Calculated properties

Compound, Symmetry, Method, Remark, Result, experiment
ReO3-type ScF3, -, r²SCAN, -, E_f -4.3 eV atom⁻¹, formation enthalpy = -1629.2 kJ/mol (298 K)
Sr4As2O, No. 139, TASK, -, "calculated Eg,dir^TASK − Eg,fund^TASK 0.08 eV", -
CrB-type ScSi, No. 63, r²SCAN, -, magnetic moment 0.0 μB/atom, -
Fm-3m Ag(100) on P-43m Cu3NbSe4(100), -, r²SCAN+rVV10, -, minimum distance across the interface d_min 2.59 Å, -
Rh3Sr/Al2O3, -, r²SCAN with HSE06 band edges, a learned potential made the glass; doubtful, p-type Schottky barrier 4.83 eV, -
rhombohedral Al2O3 (01-12) with a columbite CaNb2O6 (010) overlayer, -, r²SCAN+rVV10, -, ideal work of separation (W_sep) 2.21 J/m2; minimum distance across the interface d_min 1.82 Å; interfacial dipole -0.376 eV, -
Si0.25Ge0.75/Si0.15625Ge0.84375 heterojunction grown on Si(001), -, HSE06 + SOC, -, conduction band offset of the second layer with respect to the first layer 0.0402 eV; valence band offset of the first layer with respect to the second layer -0.0962 eV; calculated band gap Eg of the first layer 0.608 eV; calculated band gap Eg of the second layer 0.552 eV, -
orthorhombic Nb2B3 (010) with a hexagonal Ti2AlC (0001) overlayer, -, r²SCAN+rVV10, -, ideal work of separation (W_sep) 3.97 J/m2; minimum distance across the interface d_min 2.71 Å; Φ(film) − Φ(substrate) 0.549 eV, -
Mo (110)/LiF (110) (rock salt type) interface, -, r²SCAN+rVV10, -, vertical distance across the interface 2.39 Å, -
"hexagonal MoSe2 (0001)/cubic GaAs (100), coincidence cell 2", -, r²SCAN+rVV10 with HSE06 band edges, -, valence band offset of the film with respect to the substrate -0.799 eV; conduction band offset of the film with respect to the substrate -0.703 eV, -
cubic LuS (100)/orthorhombic AgCu2PS4 (010) interface, -, r²SCAN+rVV10 with HSE06 band edges, this method failed a lab check: a barrier's change between two metals on one substrate, n-type Schottky barrier 1.65 eV; p-type Schottky barrier 0.847 eV, -
Zn0.1875Cd0.8125S/In0.125Al0.0625Ga0.8125As heterojunction grown on Ge(110), -, HSE06 + SOC, -, valence band offset of the first layer with respect to the second layer -1.43 eV; calculated band gap Eg of the first layer 2.23 eV; calculated band gap Eg of the second layer 1.21 eV, -
2L-BiTeCl, -, r²SCAN+rVV10, this method failed a lab check: normal stiffness, normal stiffness Kn 33.7 GPa/nm, -
cubic BaO (100) with an orthorhombic InBr (010) overlayer, -, r²SCAN+rVV10, -, ideal work of separation (W_sep) 0.464 J/m2; minimum distance across the interface d_min 2.26 Å; interfacial dipole 1.42 eV, -
rhombohedral CuRhO2 (10-14) with a fluorite CaF2 (110) overlayer, -, r²SCAN+rVV10, -, ideal work of separation (W_sep) 0.468 J/m2; minimum distance across the interface d_min 1.96 Å; interfacial dipole -1.13 eV, -
WGe2 on top of Ge (111), -, r²SCAN with HSE06 band edges, -, n-type Schottky barrier 0.643 eV; p-type Schottky barrier 0.00943 eV, -
Fd-3m C(110) on Fm-3m K2SnCl6(110), -, r²SCAN+rVV10, -, minimum distance across the interface d_min 2.90 Å, -
hexagonal Zr5Si3 (0001) with a hexagonal Ti2GaC (0001) overlayer, -, r²SCAN+rVV10, -, ideal work of separation (W_sep) 3.86 J/m2; minimum distance across the interface d_min 2.65 Å; Φ(film) − Φ(substrate) 0.762 eV, -
trigonal SrMg2N2 (10-11)/TiO2 (100) [P4_2/mnm], -, r²SCAN+rVV10 with HSE06 band edges, -, valence band offset of the film with respect to the substrate 2.25 eV; conduction band offset of the film with respect to the substrate 1.82 eV, -
SrAl2Sb2O7, No. 155, r²SCAN, -, volume 16 Å³ per atom, -
"cubic ZrMo2 (111) with a MAX-phase Ti2AlN (0001) overlayer, coincidence cell 2", -, r²SCAN+rVV10, -, ideal work of separation (W_sep) 5.18 J/m2; minimum distance across the interface d_min 2.57 Å; Φ(film) − Φ(substrate) 0.174 eV, -
InAs0.9375Sb0.0625/In0.8125Al0.0625Ga0.125As heterojunction grown on InAs(001), -, HSE06 + SOC, -, conduction band offset of the second layer with respect to the first layer 0.0807 eV; valence band offset of the first layer with respect to the second layer 0.0677 eV; calculated band gap Eg of the first layer 0.212 eV; calculated band gap Eg of the second layer 0.360 eV, -
hexagonal MoSe2 (0001) with a cubic PtP2 (100) overlayer, -, r²SCAN+rVV10, -, ideal work of separation (W_sep) 0.360 J/m2; minimum distance across the interface d_min 3.13 Å; interfacial dipole 0.224 eV, -
"tetragonal W5Si3 (110)/SiO2 (110) [I-42d] interface, coincidence cell 2", -, r²SCAN+rVV10 with HSE06 band edges, this method failed a lab check: a barrier's change between two metals on one substrate, n-type Schottky barrier 2.99 eV; p-type Schottky barrier 4.84 eV, -
amorphous B0.9Ba0.1O1.45 on GaN, -, r²SCAN with hybrid band edges, a learned potential made the glass, hole tunneling barrier 2.19 eV, -
bilayer with MgBr2 on top of phosphorene, -, r²SCAN+rVV10 with HSE06 band edges, this method failed a lab check: barrier for holes, valence band offset of the bottom layer with respect to the top layer 2.68 eV, -
Ni (111)/La2O3 (0001) (A-type sesquioxide type) interface, -, r²SCAN+rVV10 with HSE06 band edges, -, n-type Schottky barrier 1.86 eV, -
monoclinic As2Te3 (001)/tetragonal BaWO4 (112), -, r²SCAN+rVV10 with HSE06 band edges, -, valence band offset of the film with respect to the substrate 3.14 eV; conduction band offset of the film with respect to the substrate -2.41 eV, -
rhombohedral NaScO2 (0001) with a delafossite PtCoO2 (01-12) overlayer, -, r²SCAN+rVV10, this method failed a lab check: work of separation, ideal work of separation (W_sep) 0.620 J/m2, -
orthorhombic Ba5Sb4 (100) with a rock-salt LaBi (100) overlayer, -, r²SCAN+rVV10, this method failed a lab check: work of separation, ideal work of separation (W_sep) 0.810 J/m2, -
palmierite-type Ba3V2O8 (0001) with a hexagonal GaN (11-20) overlayer, -, r²SCAN+rVV10, -, ideal work of separation (W_sep) 0.674 J/m2; minimum distance across the interface d_min 2.00 Å; interfacial dipole 3.30 eV, -
body-centered tetragonal In (101)/cubic CdS (110) interface, -, r²SCAN+rVV10 with HSE06 band edges, this method failed a lab check: a barrier's change between two metals on one substrate, n-type Schottky barrier 0.353 eV; p-type Schottky barrier 1.76 eV, -